formula, system, method, remark, result
"bare NiSi(010), in the setting Pnma, whose b is the shortest axis", "surface Ni atom (bonded to 4 Si, and to Cl and W of the adsorbate; 0.4 Å above the adsorbate-free surface's top heavy atom) beside reacted WCl6 (split into Cl4W (on Ni and Si) and 2 × Cl (on Si)), coverage 0.89 per nm²", PBEsol ΔSCF on r2SCAN+rVV10 geometries, "its lab check passed, but had no case like this; the thin slab distorts; the surface is metastable, as it has a lower form; its calibration, in a metal, may not carry over; other products may be lower", "E_B(Ni 2p3/2) (E_F = 0, calibrated to one experimental line) 853.00 eV"
clean NiAl(110), "surface Ni atom (bonded to 6 Al and 4 Ni, and to Cl of the adsorbate; 0.2 Å below the adsorbate-free surface's top heavy atom; one of 2 alike) beside reacted Si2Cl6 (split into Cl5Si2 (on Ni) and Cl (on Al and Ni)), adsorbate coverage of 1.08 per nm²", PBEsol ΔSCF on r2SCAN+rVV10 geometries, "its lab check passed, but had no case like this; other products may be lower", "E_B(Ni 2p3/2) (E_F = 0, calibrated to one experimental line) 852.48 eV; Ni 2p3/2 binding energy shift relative to the substrate peak -0.39 eV"